Ga₆AlAs₄Sb₃ (space group Cm), neutral vacant Sb site (site 3 of 3), 42-atom cell, μ_i = μ_i(pure element) by DFT-PBEsol (remark: doubtful) -> defect formation enthalpy ΔH_f 2.44 eV
Hg₃ZnS₂Se₂ (space group Pmm2), I atom occupying a S lattice site (next to 4 Hg), substituted fraction x = 1/8 by DFT-HSE06 (remark: doubtful) -> substitution energy E_sub 0.58 eV
c-Zr₃N₄, Ni atom occupying a Zr lattice site, substituted fraction x = 1/12 by DFT-HSE06 (remark: doubtful) -> net spin magnetization integrated over the cell 1.25 Bohr magnetons, largest atomic spin magnetic moment 1.401 Bohr magnetons
PtCoGe(112̄0) slab (space group P3m1), 4.0 Å slab by DFT-PBEsol -> magnetic moment 0.56 μB/atom
Sc2NiAl (space group Pmm2), neutral Sc vacancy (14-fold site), 32-atom cell, from the pure elements by PET-OMat-S (machine-learned potential) -> defect formation enthalpy ΔH_f 2.11 eV
Hf₄C₂SbAs (space group P6̄m2) by WC -> density of states within about 0.4 eV of the Fermi energy 0.429 states/eV per atom
In₂SnS(110) slab (space group I4̄2d), 8.8 Å slab by HSE03+SOC -> conduction band minimum below the vacuum level 3.73 eV
Ti2NbCN2 (space group I4/mmm) by DFT-r2SCAN -> ΔE_f -1.48 eV atom⁻¹
V₃RhAu (space group I4mm), Ag atom occupying a Rh lattice site, substituted fraction x = 1/5 by DFT-PBEsol -> substitution energy E_sub 1.10 eV
CoNi2Al4 (space group C2/m), (100) surface, 4.4 Å film by WC (remark: doubtful: the k-mesh, or the interpolation on it, may be too coarse) -> E_vac − E_F 4.06 eV
BaMnS₂O₈ (space group P321), neutral vacant O site (4-fold site), 36-atom host supercell by r2SCAN-L -> calculated widest DOS gap near the Fermi level E_F 2.864 eV, calculated electronic gap between occupied and empty levels 2.864 eV
BaLaNi2As2 (space group P-3m1), (11-20) surface, 4.1 Å film by vdW-DF-C09 -> density of states within about 0.2 eV of the Fermi energy 0.992 states/eV per atom